When hcp Cd (space group P6_3/mmc, No. 194) is calculated with r2SCAN+rVV10, the formation energy is 0.00 eV/atom. Measurements on Cd (α) find a formation enthalpy of -0.14 kcal/mol, or -0.00607 eV/atom (298 K, relative to γ-Cd).

We ran GGA-PBE on the CuPdY2(111) surface (space group Fm-3m, No. 225) and found that its surface energy is 1.12 J/m2.

When F2Hg3Se2 (space group I2_13, No. 199) is calculated with r2SCAN+rVV10, the density is 9.28 g/cm³, the energy above competing phases is -45 meV/atom and the cohesive energy is 2.25 eV/atom.

We ran r2SCAN+rVV10 on the La2P(211) surface (space group Fm-3m, No. 225) and found that its surface energy is 1.07 J/m2.